LiBe4H4(BH4)5 (#82), (211)-oriented surface by r2SCAN (remark: perhaps lowered by a distortion) -> surface energy per unit area 0.07 J m⁻²
ThHf2Fe9 (R-3m), (01-12) surface by r2SCAN -> surface energy per unit area 2.36 J m⁻²
ZrNb2Fe5 (#160), (12-32)-oriented surface by r2SCAN -> surface energy per unit area 2.52 J m⁻²
Fe5Si3 (#140), (101)-oriented surface by PBEsol -> surface energy per unit area 2.21 J m⁻²
HfNb5C4 (C2/m), (001) surface by r2SCAN -> surface energy per unit area 2.75 J m⁻²
CsSrBi (#62), (100)-oriented surface by r²SCAN+rVV10 -> surface energy per unit area 0.40 J m⁻²
hydrophilite (CaCl2), (110)-oriented surface by r2SCAN -> surface energy per unit area 0.27 J m⁻²
Cs4BaI6 (#167), (10-11)-oriented surface by r2SCAN -> surface energy per unit area 0.15 J m⁻²
Ag2TaSbO6 (#148), (10-14)-oriented surface by r2SCAN -> surface energy per unit area 1.14 J m⁻²
CeSm2Ru2 (#15), (221)-oriented surface by r2SCAN -> surface energy per unit area 0.92 J m⁻²
Zr2Ir3Pt3 (#47), (111)-oriented surface by PBEsol -> surface energy per unit area 2.78 J m⁻²
ZrTi3CrMn3Fe4 (#8), (10-1)-oriented surface by r2SCAN -> surface energy per unit area 2.46 J m⁻²
Cs4AuInSn3 (#1), (100)-oriented surface by r2SCAN -> surface energy per unit area 0.07 J m⁻²
Ni12Ga7GeAs4 (P1), (1-20) surface, no spin by r2SCAN -> surface energy per unit area 1.39 J m⁻²
MoN9 (I4/m), (210) surface by r2SCAN -> surface energy per unit area 0.03 J m⁻²
Ti4Fe3Pd4Sn4 (#215), (110)-oriented surface by r2SCAN -> surface energy per unit area 1.45 J m⁻²